DFT results

compound; symmetry; case; functional; remark; result
TiCrO3; R-3; -; PBEsol; -; "near-Fermi-level density of states (DOS, window half-width ≈ 0.2 eV) 0.358 states/eV per atom; spin polarisation of the electronic states near the Fermi level 1.70 %; largest local spin magnetic moment μ_spin 2.391 μB"
Mo2WN3; P-6m2; -; PBEsol; -; near-Fermi-level density of states (DOS, window half-width ≈ 0.2 eV) 0.548 states/eV per atom
cubic rhenium(VI) oxide; Pm-3m, No. 221; ε = +2% along [001], all other strain components zero; LDA; doubtful; near-Fermi-level density of states (DOS, window half-width ≈ 0.2 eV) 0.211 states/eV per atom
C1 Mo1 Si1 Ta1; R3m, No. 160; (0001) in-plane biaxial strain of +1.6%; MS2; -; "near-Fermi-level density of states (DOS, window half-width ≈ 0.2 eV) 0.778 states/eV per atom; average electron speed at the Fermi level 3.703 10⁵ m/s"
Pt-In-Ga compound PtInGa; F-43m, No. 216; -; PBE; -; "near-Fermi-level density of states (DOS, window half-width ≈ 0.2 eV) 0.410 states/eV per atom; average electron speed at the Fermi level 10.19 10⁵ m/s"
NbW2Mo; P2/m; -; PBEsol; -; "near-Fermi-level density of states (DOS, window half-width ≈ 0.2 eV) 0.421 states/eV per atom; average electron speed at the Fermi level 7.721 10⁵ m/s"
C2 Ge2 Si3 Sn1; Cmm2, No. 35; -; PBEsol; -; near-Fermi-level density of states (DOS, window half-width ≈ 0.2 eV) 0.207 states/eV per atom
layered perovskite Sr2MoO4; I4/mmm; +1.2% uniaxial strain along [110]; PBE; -; near-Fermi-level density of states (DOS, window half-width ≈ 0.2 eV) 0.367 states/eV per atom